Computed values

DyPdIn intermetallic (P-62m)
functional: DFT (r2SCAN)
colour CIELAB (a*): -3

PbCrO<sub>4</sub> (lead chromium oxide) (P2<sub>1</sub>/c), at the r²SCAN equilibrium geometry
functional: evGW0
theoretical band gap: 3.69 eV
measured: band gap 2.3 eV

Cu<sub>2</sub>BeSiS<sub>4</sub> (I-42m), electron carriers
functional: HSE06 + SOC
Seebeck coefficient at 900 K (doping 1e+18 per cm³): -755 μV/K
Seebeck coefficient at 900 K (doping 1e+19 per cm³): -557 μV/K
Seebeck coefficient at 900 K (doping 1e+20 per cm³): -362 μV/K
Seebeck coefficient at 900 K (doping 1e+21 per cm³): -187 μV/K

AuBS2 (C2/c)
functional: r2SCAN+rVV10
field gradient Vzz (Au): -43.7 ×10²¹ V/m²
field gradient's asymmetry (Au): 0.07
quadrupole coupling size (Au): 578 MHz
highest NQR line (Au): 289 MHz
field gradient Vzz (B): 0.198 ×10²¹ V/m²
field gradient's asymmetry (B): 0.50

LaPdPt<sub>2</sub>Si<sub>2</sub> (lanthanum palladium platinum silicide) (P-3m1)
functional: DFT (r2SCAN)
field gradient Vzz (Pt): 8.35 ×10²¹ V/m²
field gradient's asymmetry (Pt): 0.00

Sr<sub>2</sub>CuO<sub>2</sub>Cl<sub>2</sub> (I4/mmm)
functional: DFT (r2SCAN)
vibrational free energy (298 K): -3 meV/atom

Ag<sub>2</sub>Au intermetallic (Immm), 197Au Mössbauer effect
functional: DFT (r2SCAN)
quadrupole splitting (Au): -0.72 mm/s
field gradient Vzz (Au): -6.63 ×10²¹ V/m²
field gradient's asymmetry (Au): 0.38

Ba<sub>3</sub>InRu<sub>2</sub>O<sub>9</sub> (barium indium ruthenium oxide) (P6<sub>3</sub>/mmc), neutral Ru vacancy, Ru-rich conditions
functional: DFT (r2SCAN)
unrelaxed formation energy: 8.85 eV

half-Heusler HoNiSb
functional: DFT (r2SCAN)
electron polaron mass: 0.71 m_e

RbBe<sub>2</sub>P<sub>3</sub>O<sub>10</sub> (C2/c), native Rb interstitial, Δμ at the growth limit of lowest defect ΔH<sub>f</sub>
functional: r2SCAN with HSE06 band edges
remark: further charges may be stable
formation energy with Fermi level in mid gap: 2.21 eV

Pd<sub>4</sub>Cu<sub>5</sub>Au intermetallic (P4/mmm), 197Au Mössbauer effect
functional: DFT (r2SCAN)
quadrupole splitting (Au): -0.72 mm/s
field gradient Vzz (Au): -6.82 ×10²¹ V/m²
field gradient's asymmetry (Au): 0.00

RbLiBiF<sub>6</sub> (rubidium lithium bismuth fluoride) (P-31c)
functional: r2SCAN shifted to the HSE06 gap
theoretical onset above band gap: 0.13 eV
onset of direct absorption at 10 per μm: 1.63 eV
efficiency of an ideal solar cell 0.5 μm thick by direct absorption: 5.2 %

ilmenite-type ZnSnO<sub>3</sub> (R-3), Al dopant on a Zn site, Δμ at the growth limit of lowest defect ΔH<sub>f</sub>
functional: r2SCAN with HSE06 band edges
remark: further charges may be stable
formation energy with Fermi level in mid gap: -0.74 eV

α-quartz GeO<sub>2</sub> (P3<sub>1</sub>21), pair made of an Y dopant on a Ge site and an Y dopant on a Ge site
functional: hybrid DFT (HSE06)
remark: Y_Ge–Y_Ge(-2) is lower with its parts further apart; Y_Ge–Y_Ge(-2) may not be converged
metastable transition level above valence band (-1/-2): 3.14 eV
metastable transition level below conduction band (-1/-2): 2.41 eV

Ti<sub>2</sub>Mn<sub>3</sub>Al intermetallic (P6<sub>3</sub>/mmc)
functional: DFT (r2SCAN)
energy above hull: 50 meV/atom

CaSnO3 (R-3), Cr on Sn's site, in the growth that favours it most
functional: r2SCAN with HSE06 band edges
formation energy with Fermi level in mid gap: 1.01 eV

K<sub>2</sub>Hg(BrO<sub>3</sub>)<sub>2</sub>(NO<sub>3</sub>)<sub>2</sub> (Pnnm)
functional: DFT (r2SCAN)
quadrupole coupling size (Hg): 27.6 MHz
highest NQR line (Hg): 13.8 MHz
field gradient Vzz (N): -0.27 ×10²¹ V/m²
field gradient's asymmetry (N): 0.49
quadrupole coupling size (N): 0.134 MHz

SrCa<sub>2</sub>Pd<sub>6</sub>PtB<sub>2</sub> (R-3m)
functional: DFT (r2SCAN)
field gradient Vzz (Pt): -29.1 ×10²¹ V/m²
field gradient's asymmetry (Pt): 0.00

LaZrAu<sub>2</sub>Ga<sub>2</sub> intermetallic (P-6m2)
functional: DFT (r2SCAN)
field gradient Vzz (Au): 28.3 ×10²¹ V/m²

HgSbAs (R3m)
functional: r2SCAN+rVV10
field gradient Vzz (Hg): -4.57 ×10²¹ V/m²
field gradient's asymmetry (Hg): 0.00
quadrupole coupling size (Hg): 42.8 MHz
highest NQR line (Hg): 21.4 MHz

K<sub>2</sub>Al<sub>2</sub>Sb<sub>2</sub>O<sub>7</sub> (P-3m1), 300 K
functional: DFT (r2SCAN)
lattice thermal conductivity: 2.5 W/(m K)
isotopically pure lattice thermal conductivity: 2.5 W/(m K)
lattice thermal conductivity in 100 nm grains: 2.2 W/(m K)
lattice thermal diffusivity: 1.3 mm²/s
heat capacity weighted anharmonic linewidth percent of frequency: 4.1

Co<sub>2</sub>MnO<sub>6</sub> (cobalt manganese oxide) (C2/m)
functional: hybrid DFT (HSE06)
theoretical least direct gap: 2.40 eV

tongbaite (Cr<sub>3</sub>C<sub>2</sub>)
functional: r2SCAN + SOC
magnetic anisotropy constant: 0.020 MJ/m³
magnetic anisotropy energy: 0.0018 meV per magnetic atom

LaNb<sub>7</sub>O<sub>19</sub> (lanthanum niobium oxide) (P321), holes
functional: r2SCAN + SOC
Seebeck coefficient at 600 K (doping 1e+18 per cm³): 663 μV/K
Seebeck coefficient at 600 K (doping 1e+19 per cm³): 465 μV/K
Seebeck coefficient at 600 K (doping 1e+20 per cm³): 267 μV/K
Seebeck coefficient at 600 K (doping 1e+21 per cm³): 83 μV/K